DFT-r2SCAN gives YNiCu4 in P-6m2 a bulk modulus K of 132 GPa.
DFT-r2SCAN predicts that UPt2Sn2 in P4/nmm has a total magnetic moment per atom of 0.00 μB/atom.
DFT-r2SCAN gives Cu2Co9O11 in P-1 a maximum local moment m_max of 2.51 μB, a saturation magnetization of 0.00 T and an energy of the lowest non-ferromagnetic order relative to the ferromagnetic state of -107 meV per magnetic atom.
DFT-r2SCAN gives B2 Ga1 O6 Sc1 in #15 an average volume per atom of 8.4 A^3/atom.